compound & symmetry & case & method & remark & result & measured \\
\hline
rhombohedral KBiZr$_2$O$_6$ & No. 146 & - & PBEsol & - & strong-absorption onset (α = 10 μm⁻¹) 3.801 eV; spectral reflectance at 589 nm 17.47 %; refractive index at 589 nm 2.437; absorption index k at 589 nm 0.000; refractive index at 193 nm 1.868; absorption index k at 193 nm 1.923 & - \\
tetragonal VCr$_7$ & No. 139 & under 2 GPa pressure & r2SCAN & - & lattice parameter a 4.011 angstrom; lattice constant c 11.37 angstrom; volumetric mass density 7.531 g/cm3; average nearest-neighbor distance ⟨d$_{NN}$⟩ 2.452 angstrom; minimum distance from V to its nearest neighbors 2.467 angstrom; maximum distance from V to its first-shell neighbors 2.467 angstrom & - \\
trigonal InAl$_3$N$_3$As & No. 156 & - & HSE06 & doubtful: it includes the strain energy of another functional's geometry & formation enthalpy -0.61 eV/atom & - \\
tetragonal Y$_3$Co$_2$Zn & No. 123 & - & PBEsol+DMFT & - & calculated band gap 0.00 eV & - \\
orthorhombic Sc$_2$CrAuC & No. 65 & moments aligned in the same direction & r2SCAN & - & calculated band gap 0.00 eV & - \\
hexagonal Cd$_3$PdGa$_3$Sn$_2$ & No. 189 & - & PBEsol & - & cell volume per atom 20.8 Å^3/atom & - \\
BaAgCuPb2 & P4/nmm & - & HSE06 & without LO-TO splitting & ω$_{max}$(Γ) 143 cm-1 & - \\
cubic Ba$_2$PtNiS$_6$ & No. 225 & under 3 GPa pressure & HSE06 & - & calculated band gap 0.00 eV & - \\
tetragonal Mn$_2$FeGa$_3$ & No. 123 & - & LDA & - & electronic DOS in a window of about ±0.4 eV centered on the Fermi energy 0.740 states/eV per atom; spin polarization around the Fermi energy -33.06 %; highest spin moment of any atom 2.480 μB & - \\
Ir5Ni & Amm2 & at 8 GPa & v2-sregTM & - & electronic DOS in a window of about ±0.2 eV centered on the Fermi energy 1.316 states/eV per atom & - \\
monoclinic Fe$_2$SiGe & No. 4 & - & PBEsol & - & magnetic moment per atom 0.45 μ_B/atom & FeSi0.5Ge0.5 (alloy, P213): saturation moment per atom 0.1 μB (polycrystal, spontaneous moment) \\
trigonal Sr$_3$Al$_3$Si$_2$VO$_{14}$ & No. 150 & - & HSE06 & doubtful: it includes the strain energy of another functional's geometry & formation enthalpy -3.08 eV/atom & - \\